vdW-DF3-opt1 gives a TlKS(100) slab [No. 11] (slab thickness = 11.1 Å) an electron affinity of 2.1 eV.
HSE06 gives an ordered In0.25Al0.75P0.25As0.75(11-20) slab [No. 156] (slab thickness = 6.1 Å) an electron affinity of 4.2 eV.